Simulation summary

| Crystal | Symmetry | Theory | ΔE$_f$ [eV per atom] |
|---|---|---|---|
| monoclinic NaScHf$_2$S$_6$ | C2/m, No. 12 | DFT (r2SCAN) | -1.90 |